Simulation summary

At the r2SCAN meta-GGA level, zirconium boride (P6/mmm, #191) (AlB2-type phase, under pure shear stress on (11-22) along [-1-123]) shows a bond distance r_Zr–B (bond with the largest elongation, shear strain 38.5%) of 2.968 Å and a bond distance r_Zr–B (bond with the largest elongation, shear strain 42%) of 3.036 Å.